Formula & Symmetry & System & Theory & Remark & Result \\
\hline
Ta2NbWAl12 & Pmmm & at 20 GPa & GGA-PBE & doubtful & density of states within about 0.4 eV of the Fermi level 0.200 states/eV per atom \\
Al11Ga & No. 38 & [010]–[001] shear strain: +3.38% & GGA-PBEsol & - & density of states within about 0.4 eV of the Fermi level 0.386 states/eV per atom; energy relative to the unstrained cell 1.377 meV/atom; shear stress 0.978 GPa \\